Compound, Space group, Functional, Result, measured
SrPtSe2, P21/c, r2SCAN meta-GGA, mass per unit volume 7.03 g/cm³; E_hull (compound itself excluded from the hull) 49 meV/atom; cohesive energy of the solid 4.47 eV atom⁻¹, -
P2O5, P21/m, r²SCAN+rVV10, mass per unit volume 2.91 g/cm³; E_hull (compound itself excluded from the hull) 32 meV/atom; cohesive energy of the solid 5.18 eV atom⁻¹, P2O5 (amorphous): density = 2390 kg/m³ (293 K); P2O5 (phase not stated): cohesive energy = 3385.8 kJ/mol (atomization enthalpy from thermochemical formation enthalpies)
VCuSi, Pmma, r2SCAN meta-GGA, mass per unit volume 6.25 g/cm³; E_hull (compound itself excluded from the hull) 100 meV/atom; cohesive energy of the solid 4.69 eV atom⁻¹; N(EF) 0.49 per eV per atom, -
BeFeCrO4, Pnma, r²SCAN+U, mass per unit volume 4.63 g/cm³, -
Ga3TiO6, P21/m, r²SCAN+U, mass per unit volume 5.38 g/cm³; E_hull (compound itself excluded from the hull) 27 meV/atom, -
Cu2PF, P6/mmm, r²SCAN+rVV10, mass per unit volume 4.39 g/cm³; E_hull (compound itself excluded from the hull) 274 meV/atom; cohesive energy of the solid 3.82 eV atom⁻¹; N(EF) 0.17 per eV per atom, -
GaTa3N6, P4/nmm, r2SCAN meta-GGA, mass per unit volume 7.47 g/cm³; E_hull (compound itself excluded from the hull) 215 meV/atom; cohesive energy of the solid 6.48 eV atom⁻¹, -
Sn2SiO4, P-1, r²SCAN+rVV10, mass per unit volume 5.02 g/cm³; E_hull (compound itself excluded from the hull) 36 meV/atom; cohesive energy of the solid 5.42 eV atom⁻¹, -
TiFePd6, P63/mmc, r2SCAN meta-GGA, mass per unit volume 10.55 g/cm³; E_hull (compound itself excluded from the hull) 30 meV/atom; cohesive energy of the solid 4.63 eV atom⁻¹; N(EF) 0.21 per eV per atom, -
Au2TiSi, P21/m, r2SCAN meta-GGA, mass per unit volume 11.99 g/cm³; E_hull (compound itself excluded from the hull) 42 meV/atom; cohesive energy of the solid 4.41 eV atom⁻¹; N(EF) 0.31 per eV per atom, -
full-Heusler Co2MnSi, -, r²SCAN+rVV10, mass per unit volume 7.73 g/cm³; E_hull (compound itself excluded from the hull) -124 meV/atom; cohesive energy of the solid 5.06 eV atom⁻¹; N(EF) 0.28 per eV per atom, -
Mn2VGa, Fm-3m, GGA-PBEsol, mass per unit volume 8.12 g/cm³; N(EF) 0.80 per eV per atom, -
ScGaHfO5, P2/m, r2SCAN meta-GGA, mass per unit volume 6.08 g/cm³; E_hull (compound itself excluded from the hull) 26 meV/atom; cohesive energy of the solid 6.69 eV atom⁻¹, -
LaTiAg6, Pmm2, r2SCAN meta-GGA, mass per unit volume 8.72 g/cm³; E_hull (compound itself excluded from the hull) 26 meV/atom; cohesive energy of the solid 3.36 eV atom⁻¹; N(EF) 0.48 per eV per atom, -
SrRu3Sb3, P63/m, r2SCAN meta-GGA, mass per unit volume 7.62 g/cm³; cohesive energy of the solid 4.41 eV atom⁻¹; N(EF) 0.657 per eV per atom, -
CsRbTl2Fe2Cr2V2O10(PO4)2, P21/m, r²SCAN+U, mass per unit volume 4.77 g/cm³; E_hull (compound itself excluded from the hull) 26 meV/atom, -
CaIr5Si3, Pnma, r2SCAN meta-GGA, mass per unit volume 13.22 g/cm³; E_hull (compound itself excluded from the hull) 6 meV/atom; cohesive energy of the solid 6.56 eV atom⁻¹; N(EF) 0.25 per eV per atom, -
In4B, P2/m, r2SCAN meta-GGA, mass per unit volume 6.79 g/cm³; cohesive energy of the solid 3.05 eV atom⁻¹; N(EF) 0.37 per eV per atom, -
NiV11O18, P1, HSE06 hybrid DFT, mass per unit volume 5.01 g/cm³; E_hull (compound itself excluded from the hull) 19 meV/atom, -
Zr3MoN6, R3, r2SCAN meta-GGA, mass per unit volume 6.02 g/cm³; E_hull (compound itself excluded from the hull) 121 meV/atom; cohesive energy of the solid 6.42 eV atom⁻¹, -
YHf3N5, Cm, r2SCAN meta-GGA, mass per unit volume 8.83 g/cm³; E_hull (compound itself excluded from the hull) 63 meV/atom; cohesive energy of the solid 7.09 eV atom⁻¹, -
Bi2Cu2Se5, R-3m, HSE06+D3, mass per unit volume 7.26 g/cm³, -
ScNi2Al, Pnma, r2SCAN meta-GGA, mass per unit volume 5.43 g/cm³; E_hull (compound itself excluded from the hull) 118 meV/atom; cohesive energy of the solid 4.72 eV atom⁻¹; N(EF) 0.71 per eV per atom, -
ZrGaSi2, Imma, r2SCAN meta-GGA, mass per unit volume 5.14 g/cm³; E_hull (compound itself excluded from the hull) 59 meV/atom; cohesive energy of the solid 4.91 eV atom⁻¹; N(EF) 0.24 per eV per atom, -
NiPtS2, P42/m, r²SCAN+rVV10, mass per unit volume 8.40 g/cm³; E_hull (compound itself excluded from the hull) 81 meV/atom; cohesive energy of the solid 4.73 eV atom⁻¹; N(EF) 0.08 per eV per atom, -
HfSn3, Cmmm, r2SCAN meta-GGA, mass per unit volume 8.60 g/cm³; E_hull (compound itself excluded from the hull) 37 meV/atom; cohesive energy of the solid 4.20 eV atom⁻¹; N(EF) 0.30 per eV per atom, -
Zn3ScN3, P63/mmc, r2SCAN meta-GGA, mass per unit volume 5.90 g/cm³; E_hull (compound itself excluded from the hull) -9 meV/atom; cohesive energy of the solid 3.91 eV atom⁻¹, -
Ni2WO6, P-3, r²SCAN+U, mass per unit volume 5.58 g/cm³; E_hull (compound itself excluded from the hull) 75 meV/atom, -
Be3In2O4, Pca21, r2SCAN meta-GGA, mass per unit volume 5.51 g/cm³; E_hull (compound itself excluded from the hull) 56 meV/atom; cohesive energy of the solid 5.34 eV atom⁻¹; N(EF) 0.05 per eV per atom, -
Mn3CuC, Pm-3m, r2SCAN meta-GGA, mass per unit volume 6.48 g/cm³; E_hull (compound itself excluded from the hull) 76 meV/atom; cohesive energy of the solid 4.26 eV atom⁻¹; N(EF) 0.41 per eV per atom, -
Cu3Ru4O12, Im-3, r²SCAN+U, mass per unit volume 6.56 g/cm³; E_hull (compound itself excluded from the hull) 2 meV/atom; N(EF) 0.25 per eV per atom, -
Mg3Au2Al5, P21/m, r2SCAN meta-GGA, mass per unit volume 5.44 g/cm³; E_hull (compound itself excluded from the hull) 63 meV/atom; cohesive energy of the solid 3.26 eV atom⁻¹; N(EF) 0.24 per eV per atom, -